DFT results

Formula & Space group & System & Theory & Remark & Result & expt. \\
\hline
ordered Hf0.25Zr0.75O2 & Pmmm, no. 47 & at 6 GPa & WC & doubtful & hole eff. mass (directional harmonic avg.) 0.705 m₀ & - \\
HgI4Na2 & I-4, no. 82 & - & r2SCAN & - & hole eff. mass (directional harmonic avg.) 0.999 m₀ & - \\
MnO3Zr & R-3, no. 148 & - & PBEsol & doubtful & hole eff. mass (directional harmonic avg.) 3.573 m₀ & - \\
BGaN2 & R3m, no. 160 & at 10 GPa & LDA & - & hole eff. mass (directional harmonic avg.) 0.620 m₀ & - \\
Ruddlesden–Popper Li2Nb2O7Sr & I4/mmm, no. 139 & +1% uniaxial strain along [001] & LDA & - & hole eff. mass (directional harmonic avg.) 1.691 m₀ & - \\
K2O6SbTa & P4/mmm, no. 123 & - & PBEsol & doubtful & hole eff. mass (directional harmonic avg.) 1.208 m₀ & - \\
scandium aluminate & R3m, no. 160 & - & PBEsol & - & hole eff. mass (directional harmonic avg.) 0.869 m₀; polycrystalline shear modulus in the Voigt-Reuss-Hill approximation 97.03 GPa; E_Hill 251.5 GPa; C11 321.5 GPa; C12 154.3 GPa & ScAlO3 (perovskite, Pnma): shear modulus = 140 GPa (isotropic aggregate value) \\
Al2Ga2P3As & Pm & +1.6% uniaxial strain along [100], other dimensions held & PBE & - & hole eff. mass (directional harmonic avg.) 0.278 m₀; E_strain 2.792 meV/atom; uniaxial stress (tension positive) 2.512 GPa & - \\